{"compound": "AgNCO", "space_group": "R-3", "system": "Co incorporated on the Ag sublattice, 16.7% Co", "method": "BEEF-vdW", "net μ_spin per cell [μ_B]": 2, "maximum site-projected spin moment [μ_B]": 1.890}
{"compound": "Mg2YBiO6", "space_group": "R3", "system": "W incorporated on the Bi sublattice, 1 in 4", "method": "HLE17", "net μ_spin per cell [μ_B]": 0.920, "maximum site-projected spin moment [μ_B]": 0.056}
{"compound": "CsCr5Se8", "space_group": "C2/m", "system": "neutral Cr interstitial, 28-atom cell", "method": "HSE06", "net μ_spin per cell [μ_B]": 36, "maximum site-projected spin moment [μ_B]": 3.783}
{"compound": "α-TeVO4", "space_group": "P21/c", "system": "Ta substituting for V, 1 in 8", "method": "r2SCAN", "net μ_spin per cell [μ_B]": 8, "maximum site-projected spin moment [μ_B]": 1.564}
{"compound": "AgIn2PSe2", "space_group": "I-4m2", "system": "Bi incorporated on the Se sublattice, 1 in 10", "method": "LDA", "net μ_spin per cell [μ_B]": 0.925, "maximum site-projected spin moment [μ_B]": 0.439}
{"compound": "Sn2TiO4", "space_group": "P4_2/mbc", "system": "Pd incorporated on the Sn sublattice, 1 in 8", "method": "PBEsol", "remark": "doubtful", "net μ_spin per cell [μ_B]": 0.156, "maximum site-projected spin moment [μ_B]": 0.044}
{"compound": "scandium thiophosphate", "system": "Sn incorporated on the Sc sublattice in a sheet, 1 in 6", "method": "r2SCAN+rVV10", "net μ_spin per cell [μ_B]": 1, "maximum site-projected spin moment [μ_B]": 0.214}
{"compound": "Ca2AgO6I", "space_group": "R3", "system": "Pt substituting for Ag, 1 in 4", "method": "EV93", "net μ_spin per cell [μ_B]": 1, "maximum site-projected spin moment [μ_B]": 0.642}